formula, system, method, remark, isotropic ¹⁷⁷Hf hyperfine coupling a [MHz], axial ¹⁷⁷Hf hyperfine coupling b (A∥ = a + 2b) [MHz]
monoclinic HfO2, "defect pair of a Nb-on-Hf substitution and a Mg-on-Hf substitution (NbHf–MgHf), charge 0, spin 1/2, about C1 symmetry, nucleus: Hf with 7 O at 2.06 to 2.23 Å, 2.23 Å from the atom with the most spin", PBEsol on HSE06 geometries, this charge is never the stable one; the isotropic part lacks core polarization, -14.0, -0.28